Simulation summary

| Crystal | Symmetry | Case | Theory | Remark | Result |
|---|---|---|---|---|---|
| monoclinic CaLi4P2 | C2/m, no. 12 | - | r2SCAN | doubtful | mean electron mass 0.44 m_e |
| rhombohedral KBrF6 (potassium hexafluorobromate) | R-3m, no. 166 | - | HSE06 | - | calculated widest gap near the Fermi level 5.248 eV; calculated gap between filled and empty levels 5.248 eV |
| rhombohedral MnCo4Ga3 | R-3m, no. 166 | Ru atom occupying a Co lattice site (Ru_Co) (8-fold site), site fraction 1/16 | PBEsol | - | lattice constant a 4.019 Å; lattice constant c 19.71 Å; mean distance from the doped site to its 8 nearest neighbours 2.496 Å; change in volume per atom 1.133 % |
| rhombohedral ordered IrSbSe0.25S0.75 | R3, no. 146 | - | PET-OMAD-S (machine-learned potential) | - | transverse speed of sound in a polycrystal 2.841 km/s; elastic Debye temperature 354.5 K |